Calculated properties

| compound | symmetry | case | functional | remark | loss of lattice thermal conductivity (LTC) at room temperature [%] | excess thermal resistivity at room temperature [m K/kW] |
|---|---|---|---|---|---|---|
| 4H-silicon carbide | #186 | In replacing C (In_{C}), 4H phase, 1×10²⁰ defects/cm³ on C h sites, +2 charge state, spin moment 3 μB each, excluding scattering by free carriers, isotropic average | HSE06 (partly with r²SCAN force constants) + T-matrix and Boltzmann transport | the same calculation in r2SCAN missed its lab check on dopants that give free carriers; the defect's scattering is probably a little low; leaves out scattering by the defect's spin or reorientation; from a small supercell, whose images affect the defect strongly | 69 | 4.7 |